## In3GaTeSe3 [Pm]
PET-MAD-S 1.6 (machine-learned potential) results
formation energy: -0.54 eV per atom

## MgGa2Se2Te2 [P1]
DFT-LDA results
formation energy: -0.59 eV per atom

## ordered SrBr0.25Cl1.75 [Pm]
TM results
formation energy: -2.60 eV per atom

## NiAl5 [C2/m]
HSE results
remark: doubtful: it includes the strain energy of another functional's geometry
formation energy: -0.15 eV per atom

## Hf5BN4 [I4/m]
HSE results
formation energy: -1.62 eV per atom

## YScSb2 [R-3m]
PET-OMAD-S (machine-learned potential) results
formation energy: -1.10 eV per atom

## L12 TiIr3
SevenNet-0 (machine-learned potential) results
formation energy: -0.72 eV per atom

## LuSi2NbO8 [I-4m2]
DFT-LDA results
formation energy: -3.29 eV per atom